Computed values

When C18H12Br2F4N2 (space group P-1) is calculated with r²SCAN+rVV10 shifted to the HSE06 gap, the direct-transition absorption onset at α = 1 × 10⁴ cm⁻¹ is 4.22 eV, the calculated absorption edge offset above E<sub>g</sub> is 0.01 eV, the direct-transition absorption onset at α = 10 × 10⁴ cm⁻¹ is 4.27 eV, the α<sub>dir</sub>(589 nm) is 0.00 per μm and the limiting efficiency of a 0.5-micrometre-thick solar cell based on the direct absorption spectrum is 0.0 %.

When monoclinic Mn<sub>3</sub>SiS<sub>2</sub>F<sub>6</sub> (space group C2, no. 5) is calculated with r²SCAN+U shifted to the HSE06 gap, the direct-transition absorption onset at α = 1 × 10⁴ cm⁻¹ is 4.35 eV, the calculated absorption edge offset above E<sub>g</sub> is 0.33 eV, the direct-transition absorption onset at α = 10 × 10⁴ cm⁻¹ is 4.75 eV, the α<sub>dir</sub>(589 nm) is 0.00 per μm and the limiting efficiency of a 0.5-micrometre-thick solar cell based on the direct absorption spectrum is 0.0 %.

We ran r²SCAN+rVV10 shifted to the HSE06 gap on triclinic C<sub>8</sub>H<sub>8</sub>Cl<sub>2</sub>N<sub>4</sub>Pd (space group P-1, no. 2) and found that its direct-transition absorption onset at α = 1 × 10⁴ cm⁻¹ is 3.86 eV, its calculated absorption edge offset above E<sub>g</sub> is 0.22 eV, its direct-transition absorption onset at α = 10 × 10⁴ cm⁻¹ is 4.25 eV, its α<sub>dir</sub>(589 nm) is 0.00 per μm and its limiting efficiency of a 0.5-micrometre-thick solar cell based on the direct absorption spectrum is 0.2 %.

When monoclinic Bi<sub>2</sub>WO<sub>4</sub>(TeO<sub>3</sub>)<sub>2</sub> (space group C2/c, no. 15) is calculated with r²SCAN shifted to the HSE06 gap + SOC, the direct-transition absorption onset at α = 1 × 10⁴ cm⁻¹ is 3.77 eV, the calculated absorption edge offset above E<sub>g</sub> is 0.16 eV, the direct-transition absorption onset at α = 10 × 10⁴ cm⁻¹ is 3.90 eV, the α<sub>dir</sub>(589 nm) is 0.00 per μm and the limiting efficiency of a 0.5-micrometre-thick solar cell based on the direct absorption spectrum is 0.3 %.

When Rb4Pm3HoS8 (space group R-3m) is calculated with r²SCAN+rVV10 shifted to the HSE06 gap (remark: 4f levels left out), the direct-transition absorption onset at α = 1 × 10⁴ cm⁻¹ is 3.60 eV, the calculated absorption edge offset above E<sub>g</sub> is 0.49 eV, the direct-transition absorption onset at α = 10 × 10⁴ cm⁻¹ is 3.75 eV, the α<sub>dir</sub>(589 nm) is 0.00 per μm and the limiting efficiency of a 0.5-micrometre-thick solar cell based on the direct absorption spectrum is 0.9 %.

We ran r²SCAN+U shifted to the HSE06 gap on Ba3MnGe2O8 (space group P-3m1) and found that its direct-transition absorption onset at α = 1 × 10⁴ cm⁻¹ is 5.29 eV, its calculated absorption edge offset above E<sub>g</sub> is 0.85 eV, its direct-transition absorption onset at α = 10 × 10⁴ cm⁻¹ is 5.95 eV, its α<sub>dir</sub>(589 nm) is 0.00 per μm and its limiting efficiency of a 0.5-micrometre-thick solar cell based on the direct absorption spectrum is 0.0 %.

When C16H18OS (space group P-1) is calculated with r²SCAN+rVV10 shifted to the HSE06 gap, the direct-transition absorption onset at α = 1 × 10⁴ cm⁻¹ is 5.20 eV, the calculated absorption edge offset above E<sub>g</sub> is 0.29 eV, the direct-transition absorption onset at α = 10 × 10⁴ cm⁻¹ is 5.65 eV, the α<sub>dir</sub>(589 nm) is 0.00 per μm and the limiting efficiency of a 0.5-micrometre-thick solar cell based on the direct absorption spectrum is 0.0 %.

We ran r²SCAN+rVV10 shifted to the HSE06 gap on C11H11F3N2O3S (space group P-1) and found that its direct-transition absorption onset at α = 1 × 10⁴ cm⁻¹ is 4.80 eV, its calculated absorption edge offset above E<sub>g</sub> is 0.03 eV, its direct-transition absorption onset at α = 10 × 10⁴ cm⁻¹ is 4.81 eV, its α<sub>dir</sub>(589 nm) is 0.00 per μm and its limiting efficiency of a 0.5-micrometre-thick solar cell based on the direct absorption spectrum is 0.0 %.

When monoclinic Tl<sub>8</sub>HfMo<sub>6</sub>O<sub>24</sub> (space group C2/m, no. 12) is calculated with r²SCAN shifted to the HSE06 gap, the direct-transition absorption onset at α = 1 × 10⁴ cm⁻¹ is 4.50 eV, the calculated absorption edge offset above E<sub>g</sub> is 0.09 eV, the direct-transition absorption onset at α = 10 × 10⁴ cm⁻¹ is 4.60 eV, the α<sub>dir</sub>(589 nm) is 0.00 per μm and the limiting efficiency of a 0.5-micrometre-thick solar cell based on the direct absorption spectrum is 0.0 %.

When rhombohedral Ag<sub>2</sub>PbSnBr<sub>6</sub> (space group R-3, no. 148) is calculated with r²SCAN+rVV10 shifted to the HSE06 gap, the direct-transition absorption onset at α = 1 × 10⁴ cm⁻¹ is 2.90 eV, the calculated absorption edge offset above E<sub>g</sub> is 0.21 eV, the direct-transition absorption onset at α = 10 × 10⁴ cm⁻¹ is 3.03 eV, the α<sub>dir</sub>(589 nm) is 0.00 per μm and the limiting efficiency of a 0.5-micrometre-thick solar cell based on the direct absorption spectrum is 5.4 %.

When Rb2TcBr4F2 (space group C2/m) is calculated with r²SCAN+rVV10 shifted to the HSE06 gap, the direct-transition absorption onset at α = 1 × 10⁴ cm⁻¹ is 3.01 eV, the calculated absorption edge offset above E<sub>g</sub> is 0.16 eV, the direct-transition absorption onset at α = 10 × 10⁴ cm⁻¹ is 3.28 eV, the α<sub>dir</sub>(589 nm) is 0.00 per μm and the limiting efficiency of a 0.5-micrometre-thick solar cell based on the direct absorption spectrum is 4.1 %.

When monoclinic C<sub>8</sub>H<sub>4</sub>F<sub>3</sub>N (space group P2<sub>1</sub>/c, no. 14) is calculated with r²SCAN+rVV10 shifted to the HSE06 gap, the direct-transition absorption onset at α = 1 × 10⁴ cm⁻¹ is 4.78 eV, the calculated absorption edge offset above E<sub>g</sub> is 0.01 eV, the direct-transition absorption onset at α = 10 × 10⁴ cm⁻¹ is 4.86 eV, the α<sub>dir</sub>(589 nm) is 0.00 per μm and the limiting efficiency of a 0.5-micrometre-thick solar cell based on the direct absorption spectrum is 0.0 %.

We ran r²SCAN+rVV10 shifted to the HSE06 gap on triclinic C<sub>18</sub>H<sub>16</sub>F<sub>4</sub>N<sub>2</sub> (space group P-1, no. 2) and found that its direct-transition absorption onset at α = 1 × 10⁴ cm⁻¹ is 4.18 eV, its calculated absorption edge offset above E<sub>g</sub> is 0.01 eV, its direct-transition absorption onset at α = 10 × 10⁴ cm⁻¹ is 4.40 eV, its α<sub>dir</sub>(589 nm) is 0.00 per μm and its limiting efficiency of a 0.5-micrometre-thick solar cell based on the direct absorption spectrum is 0.0 %.

When orthorhombic CsCdMoF<sub>6</sub> (space group Imma, no. 74) is calculated with r²SCAN+U shifted to the HSE06 gap, the direct-transition absorption onset at α = 1 × 10⁴ cm⁻¹ is 5.24 eV, the calculated absorption edge offset above E<sub>g</sub> is 1.89 eV, the direct-transition absorption onset at α = 10 × 10⁴ cm⁻¹ is 6.77 eV, the α<sub>dir</sub>(589 nm) is 0.00 per μm and the limiting efficiency of a 0.5-micrometre-thick solar cell based on the direct absorption spectrum is 0.0 %.

When trigonal KBiMnCl<sub>6</sub> (space group P-31c, no. 163) is calculated with r²SCAN+U+rVV10 shifted to the HSE06 gap, the direct-transition absorption onset at α = 1 × 10⁴ cm⁻¹ is 4.78 eV, the calculated absorption edge offset above E<sub>g</sub> is 0.04 eV, the direct-transition absorption onset at α = 10 × 10⁴ cm⁻¹ is 5.04 eV, the α<sub>dir</sub>(589 nm) is 0.00 per μm and the limiting efficiency of a 0.5-micrometre-thick solar cell based on the direct absorption spectrum is 0.0 %.

When EuK₂P₄O₁₂ (space group I4̄) is calculated with r²SCAN shifted to the HSE06 gap, the direct-transition absorption onset at α = 1 × 10⁴ cm⁻¹ is 4.36 eV, the calculated absorption edge offset above E<sub>g</sub> is 1.53 eV, the direct-transition absorption onset at α = 10 × 10⁴ cm⁻¹ is 4.46 eV, the α<sub>dir</sub>(589 nm) is 0.00 per μm and the limiting efficiency of a 0.5-micrometre-thick solar cell based on the direct absorption spectrum is 0.6 %.